Calculated properties

Q: What does HSE06 give for Ca4SeTe3 (Cmmm)?
A: The calculated density is 4.183 g/cm³, the mean distance to the closest neighbouring atom is 3.102 Å, the a is 8.880 Å, the cell length b is 12.55 Å, the length of lattice vector c is 4.434 Å and the mean Ca-site bond distance (CN = 6) is 3.138 Å.

Task: estimate the GGA-PBEsol result for Ba2Ca2InGa3Al4 (I4mm).
Answer: calculated density 4.289 g/cm³, mean distance to the closest neighbouring atom 2.894 Å, a 6.218 Å, length of lattice vector c 15.76 Å and mean Ca-site bond distance (CN = 8) 3.221 Å

Q: What does r²SCAN give for WNi3Zn2 (P4/mmm)?
A: The calculated density is 11.25 g/cm³, the mean distance to the closest neighbouring atom is 2.516 Å, the a is 2.664 Å, the length of lattice vector c is 10.20 Å and the mean W-site bond distance (CN = 12) is 2.633 Å.

Q: What does r²SCAN give for Zr3AlC (Pm-3m)?
A: The calculated density is 5.627 g/cm³, the mean distance to the closest neighbouring atom is 2.447 Å, the a is 4.519 Å and the mean Zr-site bond distance (CN = 2) is 2.259 Å.

Q: What does HSE06 give for B4AsP3 (Cm)?
A: The calculated density is 3.635 g/cm³, the mean distance to the closest neighbouring atom is 1.966 Å, the a is 12.06 Å, the cell length b is 3.226 Å, the length of lattice vector c is 5.589 Å and the lattice angle β of the conventional cell is 117.6 degrees.

Task: estimate the HSE06 result for K2AuI (Fm-3m).
Answer: calculated density 4.537 g/cm³, mean distance to the closest neighbouring atom 3.629 Å, a 8.381 Å and mean K-site bond distance (CN = 8) 3.629 Å

Q: What does r²SCAN give for Zn2NH (R-3m)?
A: The calculated density is 5.953 g/cm³, the mean distance to the closest neighbouring atom is 2.124 Å, the a is 3.108 Å, the length of lattice vector c is 14.58 Å and the mean Zn-site bond distance (CN = 6) is 2.172 Å.

Q: What does r²SCAN give for MgPbHgSnTe4 (P2/m)?
A: The calculated density is 7.201 g/cm³, the mean distance to the closest neighbouring atom is 3.071 Å, the a is 7.678 Å, the cell length b is 4.403 Å, the length of lattice vector c is 7.718 Å and the lattice angle β of the conventional cell is 110.3 degrees.

Task: estimate the r²SCAN result for CoBiS (Pmn2_1).
Answer: calculated density 9.110 g/cm³, mean distance to the closest neighbouring atom 2.375 Å, a 3.689 Å, cell length b 4.979 Å, length of lattice vector c 5.955 Å and mean S-site bond distance (CN = 3) 2.333 Å

Task: estimate the r²SCAN result for PtAl3 (Cmcm).
Answer: calculated density 7.687 g/cm³, mean distance to the closest neighbouring atom 2.661 Å, a 7.661 Å, cell length b 8.046 Å, length of lattice vector c 3.869 Å and mean Pt-site bond distance (CN = 12) 2.787 Å

Task: estimate the HSE06 result for Na2GeCl4 (Cmmm).
Answer: calculated density 2.371 g/cm³, mean distance to the closest neighbouring atom 2.724 Å, a 8.069 Å, cell length b 11.42 Å, length of lattice vector c 3.960 Å and average bond length from Cl to its 4 closest atoms 2.785 Å

Task: estimate the r²SCAN result for Lu3Zn2Ga (P4/mmm).
Answer: calculated density 9.680 g/cm³, mean distance to the closest neighbouring atom 2.993 Å, a 3.462 Å, length of lattice vector c 10.38 Å and mean Lu-site bond distance (CN = 8) 2.998 Å

Q: What does r²SCAN give for Nb2NiSi2 (P4/mbm)?
A: The calculated density is 6.975 g/cm³, the mean distance to the closest neighbouring atom is 2.426 Å, the a is 6.183 Å, the length of lattice vector c is 3.745 Å and the mean Nb-site bond distance (CN = 15) is 2.902 Å.

Q: What does r²SCAN give for BaSiCl6 (Fm-3m)?
A: The calculated density is 2.163 g/cm³, the mean distance to the closest neighbouring atom is 2.320 Å, the a is 10.51 Å and the ⟨dNN⟩ for Cl is 2.217 Å.

Task: estimate the r²SCAN result for BaAuSi3 (I4mm).
Answer: calculated density 6.740 g/cm³, mean distance to the closest neighbouring atom 2.707 Å, a 4.515 Å, length of lattice vector c 10.12 Å and mean Au-site bond distance (CN = 5) 2.562 Å

Task: estimate the r²SCAN result for Sc2NS (R-3m).
Answer: calculated density 3.942 g/cm³, mean distance to the closest neighbouring atom 2.359 Å and average bond length from S to its 6 closest atoms 2.600 Å

Task: estimate the r²SCAN result for YCuZn5 (P4/mmm).
Answer: calculated density 6.615 g/cm³, mean distance to the closest neighbouring atom 2.618 Å, a 4.251 Å, length of lattice vector c 6.660 Å and mean first-shell distance ⟨R⟩ for the Zn site 2.875 Å

In experiments on IrPS (pyrite type), the density is 9.4 g/cm³ (298 K, X-ray density).
Q: What does r²SCAN give for IrPS (P213)?
A: The calculated density is 9.312 g/cm³, the mean distance to the closest neighbouring atom is 2.232 Å, the a is 5.668 Å and the mean P-site bond distance (CN = 4) is 2.302 Å.

Q: What does r²SCAN give for MgZnCd2Te3Se (Cm)?
A: The calculated density is 5.137 g/cm³, the mean distance to the closest neighbouring atom is 2.649 Å, the a is 14.79 Å, the cell length b is 4.461 Å, the length of lattice vector c is 7.717 Å and the lattice angle β of the conventional cell is 99.73 degrees.

Q: What does r²SCAN give for In5Ga2Sb7 (I-4m2)?
A: The calculated density is 5.567 g/cm³, the mean distance to the closest neighbouring atom is 2.771 Å, the a is 4.551 Å, the length of lattice vector c is 45.09 Å and the mean Sb-site bond distance (CN = 4) is 2.789 Å.

Task: estimate the GGA-PBEsol result for BaZrSiO5 (C2/c).
Answer: calculated density 4.912 g/cm³, mean distance to the closest neighbouring atom 1.845 Å, a 7.025 Å, cell length b 9.386 Å, length of lattice vector c 7.547 Å and lattice angle β of the conventional cell 113.8 degrees

Task: estimate the GGA-PBEsol result for Sc2ZrZn (P4/mmm).
Answer: calculated density 5.033 g/cm³, mean distance to the closest neighbouring atom 2.946 Å, a 3.198 Å, length of lattice vector c 7.951 Å and mean Zn-site bond distance (CN = 12) 2.985 Å

Q: What does r²SCAN give for K2MgZnSTe2 (Cm)?
A: The calculated density is 3.503 g/cm³, the mean distance to the closest neighbouring atom is 2.677 Å, the a is 13.94 Å, the cell length b is 4.404 Å, the length of lattice vector c is 8.218 Å and the lattice angle β of the conventional cell is 121.2 degrees.

Q: What does GGA-PBEsol give for discandium carbide (Sc2C) (Pnnm)?
A: The calculated density is 3.425 g/cm³, the mean distance to the closest neighbouring atom is 2.280 Å, the a is 5.424 Å, the cell length b is 5.483 Å, the length of lattice vector c is 3.322 Å and the minimum nearest-neighbour distance for Sc is 2.280 Å.

Task: estimate the r²SCAN result for Mg2Ti2Pd (I4/mmm).
Answer: calculated density 4.604 g/cm³, mean distance to the closest neighbouring atom 2.804 Å, a 2.878 Å, length of lattice vector c 21.84 Å and mean Ti-site bond distance (CN = 13) 2.974 Å

Task: estimate the r²SCAN result for Ta5VSn6 (C2/m).
Answer: calculated density 10.24 g/cm³, mean distance to the closest neighbouring atom 2.844 Å, a 11.43 Å, cell length b 9.549 Å, length of lattice vector c 5.723 Å and lattice angle β of the conventional cell 120.0 degrees

Q: What does r²SCAN give for CaMg2In2N4 (Cm)?
A: The calculated density is 4.795 g/cm³, the mean distance to the closest neighbouring atom is 2.128 Å, the a is 11.63 Å, the cell length b is 3.495 Å, the length of lattice vector c is 8.428 Å and the lattice angle β of the conventional cell is 130.8 degrees.

Q: What does GGA-PBEsol give for YSc2InN4 (R3m)?
A: The calculated density is 5.921 g/cm³, the mean distance to the closest neighbouring atom is 2.284 Å, the a is 3.278 Å, the length of lattice vector c is 31.61 Å and the mean In-site bond distance (CN = 6) is 2.324 Å.

Q: What does r2SCAN+rVV10 give for MoPtS3Te (P3m1)?
A: The calculated density is 6.905 g/cm³, the mean distance to the closest neighbouring atom is 2.454 Å, the a is 3.461 Å, the length of lattice vector c is 11.93 Å and the mean Mo-site bond distance (CN = 3) is 2.419 Å.

Q: What does r²SCAN give for BaPdSb (P-6m2)?
A: The calculated density is 6.707 g/cm³, the mean distance to the closest neighbouring atom is 2.979 Å, the a is 4.601 Å, the length of lattice vector c is 4.937 Å and the mean Sb-site bond distance (CN = 3) is 2.656 Å.

Q: What does HSE06 give for La4N2Te3 (C2/c)?
A: The calculated density is 6.168 g/cm³, the mean distance to the closest neighbouring atom is 2.652 Å, the a is 14.08 Å, the cell length b is 10.74 Å, the length of lattice vector c is 6.892 Å and the lattice angle β of the conventional cell is 92.16 degrees.

Task: estimate the r²SCAN result for Cs2Pb2I4ClBr (Amm2).
Answer: calculated density 4.781 g/cm³, mean distance to the closest neighbouring atom 3.210 Å, a 6.395 Å, cell length b 11.31 Å, length of lattice vector c 12.52 Å and average bond length from Cl to its 2 closest atoms 2.854 Å